DFT results

ωB97X-D3(BJ) run on the reactant complex of the gas-phase reaction MoO2Br2 + Si(NH2)4 → MoO(OSi(NH2)3)(NH2)Br2, singlet; second reactant: a molecular model of an amino group; surface modeled: silicon nitride finished: Si-N distance (bond that the reaction breaks) = 1.77 Å, Si-N Mayer bond order (bond that the reaction breaks) = 1.00, Mo-N distance (bond that the reaction forms) = 2.39 Å, Mo-N Mayer bond order (bond that the reaction forms) = 0.34, Si-O distance (bond that the reaction forms) = 4.32 Å, Si-O Mayer bond order (bond that the reaction forms) = 0.00
r2SCAN+rVV10 run on α-quartz SiO2(0001) surface bearing 9.7 geminal silanols per nm², with 9.7 OH per nm² then replaced by F, 1.44 nm² surface cell finished: mean Bader charge before the modification (surface Si bonded to 2 F of the added atoms) = 3.34 e, mean Bader charge after the modification (surface Si bonded to 2 F of the added atoms) = 3.38 e, mean length of the intact back bonds to O before the modification (surface Si bonded to 2 F of the added atoms) = 1.620 Å, mean length of the intact back bonds to O after the modification (surface Si bonded to 2 F of the added atoms) = 1.606 Å
r2SCAN+rVV10 run on substrate-free HfO2 film 6 cation layers thick, cut parallel to the (100) plane of the non-polar Pbcn crystal, clean surfaces, biaxial strain ε = -3%, indices of the 4.9 × 5.7 × 5.2 Å bulk cell (remark: not checked against measurements; the film left that phase as it relaxed, and what it became depends on the search) finished: spacing between cation layers 1 and 2 (counted from the surface, mean of both faces) = 2.206 Å, spacing between cation layers 2 and 3 (counted from the surface, mean of both faces) = 2.761 Å, spacing between cation layers 3 and 4 (counted from the surface, mean of both faces) = 2.246 Å
r2SCAN-D4//ωB97X-D3(BJ) run on gas-phase dissociative ionization e⁻ + SiH(OEt)3 → Si(OEt)3⁺ + H + 2 e⁻ (remark: not checked against measurements) finished: thermochemical threshold energy at 0 K = 9.81 eV
PBE0-D3(BJ)//ωB97X-D3(BJ) run on gas-phase AlCl2⁺ production via e⁻ + AlCl2(NCO) → AlCl2⁺ + NCO + 2e⁻ (remark: not checked against measurements) finished: thermochemical threshold energy at 0 K = 12.97 eV
rev-vdW-DF2//r2SCAN+rVV10 run on clean TiSi2(001) with the C54 structure, reaction [C4H9S]* + Ru(tmm)(CO)3 → [C4H9S]Ru(tmm)(CO)2* + CO (Ru(tmm)(CO)3 = tricarbonyl(trimethylenemethane)ruthenium) at a full inhibitor layer of butanethiol (bound by BuSH → C4H9S* + H*; 5.1 per nm²), 1.57 nm² supercell (remark: not checked against measurements; a structure isn't fully relaxed; from a constrained structure, not a true saddle; the slab has a lower form) finished: transition-state energy (relative to the separated reactants) = 4.40 eV, activation barrier (from the adsorbed state) = 4.73 eV
RPBE-D3//r2SCAN+rVV10 run on CoCp2 adsorbed on fluorinated α-Al2O3(0001), with 15.3 bridging F per nm², coverage 0.73 per nm², intact (remark: not checked against measurements) finished: adsorption energy (negative if bound) = -0.42 eV
RPBE//rev-vdW-DF2 run on Cu(acac) adsorbed on Cu(111), acac: acetylacetonate (remark: the same calculation in rev-vdW-DF2 missed its lab check) finished: formation energy (against Cu(s), CH4(g), H2O(g) and H2(g)) = 6.77 eV
PBEsol run on twin boundary with (411) boundary plane in WSi2 (C11b structure) (remark: not checked against measurements) finished: grain boundary energy = 2.018 J/m²
r2SCAN with HSE06 band edges run on Pb2ZrTiO6 [R3m], Ru on Ti's site finished: highest stable charge = 4 e, lowest stable charge = -2 e
r2SCAN ΔSCF on r2SCAN+rVV10 geometries run on Cl-terminated Si(111) (one Cl per top-layer Si atom), C atom (in C2H6Al; bonded to 3 H and Al; one of 2 alike) of reacted AlMe3 (split into C2H6AlCl (with Cl from the slab, with no bond to the surface) and CH3 (on Si)), θ = 0.87 nm⁻² (remark: its lab check passed, but had no case like this; other products may be lower) finished: core-level C 1s binding energy (from the vacuum level of the adsorbate-free surface, calibrated to one measured line) = 288.69 eV
PBEsol run on orthorhombic AgCa [#63], structure optimized with r2SCAN, axes chosen so that b > c > a finished: product ρλ of resistivity and mean free path (constant mean free path, along a) = 18.1 ×10⁻¹⁶ Ω m², product ρλ of resistivity and mean free path (constant mean free path, along b) = 16.1 ×10⁻¹⁶ Ω m², product ρλ of resistivity and mean free path (constant mean free path, along c) = 10.1 ×10⁻¹⁶ Ω m², product ρλ of resistivity and mean free path (constant mean free path, from the conductivity's mean over directions) = 13.9 ×10⁻¹⁶ Ω m²
HSE06 run on c-boron nitride, W substituting for B (WB) finished: zero phonon line (hole capture at charge 0) = 4.20 eV, relaxation energy (hole capture at charge 0) = 0.57 eV, mean phonon energy (hole capture at charge 0) = 100 meV, classical barrier to nonradiative capture (hole capture at charge 0) = 5.77 eV, emission peak if radiative (hole capture at charge 0) = 3.63 eV, emission width at 300 K (hole capture at charge 0) = 0.57 eV
r2SCAN ΔSCF run on amorphous InGaZnO4 generated with a cooling rate of 270 K/ps, In atom (with a share of the trapped electrons; neighbours O at 2.14, 2.23, 2.24, 2.38 and 2.63 Å; nearest metal In at 2.80 Å; 5.23 Å from the defect) at an O vacancy holding one H (charge -1; as H on metal; the missing O was bonded to 2 In and 2 Ga; nearest metals Ga at 1.8 Å, Ga at 2.3 Å, In at 2.5 Å, Zn at 3.4 Å and In at 3.5 Å) (remark: not checked against measurements; a learned potential made the glass; the structure isn't a minimum in HSE06; it may ionize in a larger cell; metals trap two of the electrons, and in HSE06 such forms are almost never as stable as charge +1; includes a lasting rearrangement of the glass; without the cell's charged background, about 0.2 eV higher per unit of positive charge) finished: core-level In 3d binding-energy shift (relative to its element's mean in the defect-free film) = -0.13 eV
r²SCAN run on amorphous In-Ga-Zn oxide (In:Ga:Zn = 5:1:3), O atom (bonded to 2 In and 1 Ga; 3.61 Å from the defect) at an O vacancy holding one H (charge -1; as H on metal; the missing O was bonded to 1 Ga and 2 Zn; nearest metals Zn at 2.0 Å, Zn at 2.0 Å, Ga at 2.1 Å, In at 2.6 Å and Ga at 3.3 Å) (remark: not checked against measurements; a learned potential made the glass; metals trap two of the electrons, and in HSE06 such forms are almost never as stable as charge +1; without the cell's charged background, about 0.2 eV higher per unit of positive charge; with the core hole its sign may differ) finished: initial-state O 1s binding-energy shift (relative to its element's mean in the defect-free film) = -0.28 eV, initial-state O 1s binding-energy shift (relative to the same atom without the defect) = -0.04 eV
HSE06 (partly with r2SCAN force constants) + T-matrix and Boltzmann transport run on alpha-gallium oxide, Sb substituting for Ga (SbGa), +2 charge state, 1 × 10²⁰ defects per cm³, excluding scattering by free carriers, isotropic average (remark: the same calculation in r2SCAN missed its lab check on dopants that give free carriers; the defect's scattering is probably a little low) finished: lattice thermal conductivity at 300 K (free paths limited by boundaries to 20 nm) = 5.38 W/(m K), lattice thermal conductivity at 300 K (free paths limited by boundaries to 100 nm) = 8.09 W/(m K), lattice thermal conductivity at 300 K (free paths limited by boundaries to 1000 nm) = 11.7 W/(m K)